- Au2In7Sn (P1): r²SCAN ρ_calc 8.759 g/cm³, mean nearest-neighbour (NN) spacing 2.846 angstrom, length of lattice vector a 6.291 angstrom, b-axis lattice constant 6.436 angstrom, lattice parameter c 6.907 angstrom, Sn–neighbour distance averaged over the 4 closest atoms 2.984 angstrom
- Hg5S2SeTe2 (R3m): r²SCAN (remark: without LO-TO splitting) highest-frequency Γ mode without LO–TO splitting 260 cm⁻¹
- Pb2CdO2I2 (C2/m, #12): GW (G0W0@r²SCAN) calculated smallest direct gap 3.238 eV
- CoPt5Cu6 (P-62m, #189): EAM (force field) bulk modulus B_0 185 GPa